DFT results

* cubic CsRbAuCl (space group F-43m): DFT (PBEsol) directional harmonic mean hole mass ⟨1/m_h*⟩⁻¹ 1.579 m_e, shear modulus (VRH average) 8.32 GPa, E_VRH 21.33 GPa, C11 32.19 GPa, C12 8.39 GPa
* trigonal K3Ta2AsO9 (space group P-3m1): DFT (PBEsol) (remark: without LO-TO splitting) highest optical phonon frequency at Γ 891 cm⁻¹
* orthorhombic ordered Ba0.5Ca0.5Si2 (space group C222_1): HSE06 hybrid DFT volume per atom 23.3 Å³ per atom
* monoclinic Pt2Pd2Ag (space group C2/m): DFT-LDA mean density of states in a window of roughly ±0.4 eV centred on E_F 1.425 states/eV per atom
* tetragonal Ag2CdSiTe4 (space group I-42m): vdW-DF3-opt2 volume per atom 31.2 Å³ per atom
* orthorhombic TiZr2Pt (space group Ama2): HSE06 hybrid DFT mean density of states in a window of roughly ±0.2 eV centred on E_F 0.782 states/eV per atom
* tetragonal RbK2ReO4 (space group I-4), at 5 GPa: GW (G0W0@r2SCAN) calculated electronic band gap 4.99 eV
* monoclinic ordered CdS0.25Se0.75 (space group Pm), +1.6% biaxial strain in the (001) plane, other dimensions held: HSE06 hybrid DFT (remark: without LO-TO splitting) highest optical phonon frequency at Γ 247 cm⁻¹